hybrid DFT (HSE06) predicts that a VCrCsCl₆(112̄0) slab (P312, trigonal) (6.2 Å film) has a largest spin moment on one atom of 3.524 μB.

DFT (r2SCAN) gives Ti at the Te position (4-fold site) in digallium pentatelluride (Ga₂Te₅) (I4/m, tetragonal) (1 in 40) a substitution energy of -0.48 eV.